First-principles data

rSCAN gives V3Al3N8 [#146] a calculated largest energy gap near the Fermi level of 0.384 eV and a calculated highest occupied to lowest unoccupied eigenvalue gap of 0.384 eV.
DFT-PBEsol gives Ti2HfN3(10-10) surface [#164] (10.6 Å film) a vacuum work function of 4.1 eV.
DFT-PBE predicts that SnNiCuAg [#31] has an electronic density of states near the Fermi level (within about 0.2 eV) of 0.441 states/eV per atom.
DFT-PBEsol gives In2GaTe2Se [P3m1] a min. optical phonon freq. at Γ (imag. as negative) of 61.19 1/cm.